Zr8Nb7InC16 in P-1
functional: r2SCAN meta-GGA
ρ: 7.16 g/cm3
ΔE vs. competing phases: 112 meV/atom
E_coh per atom: 7.40 eV per atom
density of states at the Fermi level: 0.25 per eV per atom

tetragonal Ta2Sn in I4/mmm, #139
functional: r2SCAN meta-GGA
ρ: 14.03 g/cm3
ΔE vs. competing phases: 41 meV/atom
E_coh per atom: 6.43 eV per atom
density of states at the Fermi level: 0.37 per eV per atom

tetragonal LiMg6NiO8 in I4/mmm, #139
functional: r2SCAN+U
ρ: 3.88 g/cm3

C49 HfSi2 in Cmcm
functional: GGA-PBEsol
ρ: 8.19 g/cm3
ΔE vs. competing phases: -63 meV/atom
density of states at the Fermi level: 0.21 per eV per atom
measured: density = 8.04 g/cm³

Si2Te in I4/mmm
functional: r2SCAN meta-GGA
ρ: 3.84 g/cm3
ΔE vs. competing phases: 143 meV/atom
E_coh per atom: 3.80 eV per atom
density of states at the Fermi level: 0.18 per eV per atom

orthorhombic CaB2C6 in Fmm2, #42
functional: r2SCAN meta-GGA
ρ: 2.17 g/cm3
ΔE vs. competing phases: 41 meV/atom
E_coh per atom: 6.89 eV per atom

orthorhombic Ca4Au3Bi in Pmm2, #25
functional: r2SCAN+rVV10
ρ: 7.48 g/cm3
ΔE vs. competing phases: 69 meV/atom
E_coh per atom: 3.68 eV per atom
density of states at the Fermi level: 0.38 per eV per atom

cubic Tl3NbSe4 in I-43m, #217
functional: r2SCAN+rVV10
ρ: 6.97 g/cm3
ΔE vs. competing phases: -48 meV/atom
E_coh per atom: 3.74 eV per atom

AgCoPO4 in P-1
functional: r2SCAN+U
ρ: 5.30 g/cm3
ΔE vs. competing phases: -7 meV/atom

Ra2ZrS4 in I4/mmm
functional: r2SCAN meta-GGA
ρ: 5.45 g/cm3
ΔE vs. competing phases: -12 meV/atom
E_coh per atom: 5.11 eV per atom

hexagonal Pd2Ge
functional: r2SCAN meta-GGA
ρ: 10.49 g/cm3
ΔE vs. competing phases: -64 meV/atom
E_coh per atom: 4.54 eV per atom
density of states at the Fermi level: 0.21 per eV per atom
measured: density = 10.69 g/cm³ (Fe2P type, X-ray density)

orthorhombic Zr4CN in Imma, #74
functional: GGA-PBEsol
ρ: 6.61 g/cm3
ΔE vs. competing phases: 37 meV/atom
density of states at the Fermi level: 0.65 per eV per atom

orthorhombic SrIrGa3 in Cmcm, #63
functional: r2SCAN meta-GGA
ρ: 8.12 g/cm3
ΔE vs. competing phases: 22 meV/atom
E_coh per atom: 4.07 eV per atom
density of states at the Fermi level: 0.44 per eV per atom

rhombohedral Ca2MgPt3 in R-3m, #166
functional: r2SCAN meta-GGA
ρ: 10.01 g/cm3
ΔE vs. competing phases: -9 meV/atom
E_coh per atom: 4.79 eV per atom
density of states at the Fermi level: 0.35 per eV per atom

rhombohedral aluminium carbide
functional: r2SCAN+D4
ρ: 3.00 g/cm3
ΔE vs. competing phases: -226 meV/atom
measured: density = 2.99 g/cm³ (theoretical density)

trigonal Li18PtTa17O36 in P3m1, #156
functional: r2SCAN meta-GGA
ρ: 9.57 g/cm3
ΔE vs. competing phases: 84 meV/atom
E_coh per atom: 6.29 eV per atom

orthorhombic Sc4AuS2 in Cmcm, #63
functional: r2SCAN meta-GGA
ρ: 5.30 g/cm3
ΔE vs. competing phases: 12 meV/atom
E_coh per atom: 5.14 eV per atom
density of states at the Fermi level: 0.43 per eV per atom

monoclinic Fe7Ge3 in C2/m, #12
functional: r2SCAN meta-GGA
ρ: 8.05 g/cm3
ΔE vs. competing phases: 61 meV/atom
E_coh per atom: 4.44 eV per atom
density of states at the Fermi level: 0.51 per eV per atom

cubic BaF2 in Fm-3m
functional: r2SCAN+rVV10
ρ: 4.97 g/cm3
ΔE vs. competing phases: -836 meV/atom
E_coh per atom: 5.56 eV per atom
measured: density = 4.89 g/cm³ (printed as specific gravity), cohesive energy = 5.31 eV per atom (heats of formation)

trigonal Ta3Cr8Al in P3m1, #156
functional: r2SCAN meta-GGA
ρ: 10.18 g/cm3
ΔE vs. competing phases: 148 meV/atom
E_coh per atom: 4.54 eV per atom
density of states at the Fermi level: 0.51 per eV per atom

monoclinic MnAl31Bi16P16 in C2, #5
functional: r2SCAN+rVV10
ρ: 4.83 g/cm3
ΔE vs. competing phases: 95 meV/atom
E_coh per atom: 3.68 eV per atom

orthorhombic CsPbPS4 in Pnma, #62
functional: r2SCAN meta-GGA
ρ: 4.10 g/cm3
ΔE vs. competing phases: -49 meV/atom
E_coh per atom: 3.52 eV per atom

cubic ordered InSb0.125P0.875 in F-43m, #216
functional: r2SCAN meta-GGA
ρ: 4.86 g/cm3
ΔE vs. competing phases: 30 meV/atom
E_coh per atom: 3.17 eV per atom

SrRuP in P4/nmm
functional: r2SCAN+rVV10
ρ: 5.06 g/cm3
ΔE vs. competing phases: 25 meV/atom
E_coh per atom: 5.00 eV per atom
density of states at the Fermi level: 0.57 per eV per atom

cubic Er2MgSe4 in Fd-3m, #227
functional: r2SCAN+rVV10
ρ: 5.91 g/cm3
ΔE vs. competing phases: 4 meV/atom

LiHoW2O8 in C2/c
functional: r2SCAN meta-GGA
ρ: 7.96 g/cm3
ΔE vs. competing phases: -20 meV/atom

NbFeGe in P-62m
functional: r2SCAN meta-GGA
ρ: 8.36 g/cm3
ΔE vs. competing phases: 19 meV/atom
E_coh per atom: 5.34 eV per atom
density of states at the Fermi level: 0.52 per eV per atom

ZrGe2O6 in P-31m
functional: r2SCAN meta-GGA
ρ: 5.85 g/cm3
ΔE vs. competing phases: 32 meV/atom
E_coh per atom: 5.80 eV per atom

tetragonal Ca2LaZn in I4/mmm, #139
functional: r2SCAN+rVV10
ρ: 3.54 g/cm3
ΔE vs. competing phases: 13 meV/atom
E_coh per atom: 2.73 eV per atom
density of states at the Fermi level: 0.74 per eV per atom

hexagonal Ta16C8SbAs7 in P-6m2, #187
functional: r2SCAN meta-GGA
ρ: 13.11 g/cm3
ΔE vs. competing phases: 42 meV/atom
E_coh per atom: 7.20 eV per atom
density of states at the Fermi level: 0.30 per eV per atom

monoclinic CuAlTeSe in Cc, #9
functional: r2SCAN meta-GGA
ρ: 5.06 g/cm3
ΔE vs. competing phases: 16 meV/atom
E_coh per atom: 3.64 eV per atom

monoclinic AgZnGaTe3 in Cm, #8
functional: r2SCAN+rVV10
ρ: 5.86 g/cm3
ΔE vs. competing phases: 16 meV/atom
E_coh per atom: 2.91 eV per atom